- TiTaGe2 [R-3m]: DFT-PBEsol formation energy -0.27 eV/atom
- ordered Sn<sub>0.5</sub>Ge<sub>0.5</sub>O<sub>2</sub> [I4<sub>1</sub>/a]: PET-OMat-S (machine-learned potential) volume 10.8 Å³/atom
- β-H<sub>2</sub>CoO<sub>2</sub>, (0001) plane strained biaxially by +1.6%: DFT (LDA) net magnetic moment 0.60 μB/atom
- SiGe5N8 [Pm], -0.75% biaxial strain in the (001) plane: DFT-PBEsol volume 11.9 Å³/atom